crystal  system  method  remark  ε(+4/+3) − E_VBM, a-Al2O3 [eV]  ε(+3/+2) − E_VBM, a-Al2O3 [eV]
V_O with 2 added H near the a-Al2O3/a-SiO2 interface  1.2 Å into the amorphous Al2O3 from interface 1  DFT-r2SCAN  one site in one model; a metastable level in HSE06; the passivant doesn't stay bonded at the defect; includes a wider rearrangement of the stack; an unsure charge correction; the same calculation in HSE06 missed its lab check  2.42  0.78